Calculated properties

| Compound | Case | Theory | Remark | Maximum restoring force on the Br atom [eV/Å] | Br rise at F$_{max}$ [Å] | θ$_{exit}$ (from the surface normal, as the Br comes clear) [degrees] | Lateral translational energy of Br upon detachment from the surface [eV] | Kinetic energy E$_{k}$ of the slab as the bromine atom comes free of the surface [eV] | Maximum atomic displacement in the slab as the Br atom clears the surface [Å] |
|---|---|---|---|---|---|---|---|---|---|
| reconstructed clean m-HfO$_{2}$(001) surface, subsequently with O exchanged for 2 Br (2.8 per nm²) | recoil ejection of Br from the surface, single trajectory, topmost Br bonded to 1 surface Hf atom and given 5.589 eV of kinetic energy along the outward normal, 1.06 nm² supercell, T = 0 K | r²SCAN molecular dynamics | the fragment may still share charge with the slab where its flight was stopped | 2.33 | 0.55 | 6 | 0.01 | 0.13 | 0.24 |